First-principles data

Task: estimate the HSE06 result for tetragonal LaCdSbO (P4/nmm, tetragonal).
Answer: computed min. direct gap 1.45 eV

Task: estimate the r²SCAN result for tetragonal LaCuBi2 (P4/nmm, tetragonal).
Answer: E_f -0.64 eV per atom

Q: What does r²SCAN give for Cu2ZnBr4 (P-42m)?
A: The E_f is -0.64 eV per atom.

Task: estimate the DD-r²SCANH with spin-orbit coupling result for triclinic NaSbBr3F (P-1, triclinic).
Answer: computed energy band gap 4.71 eV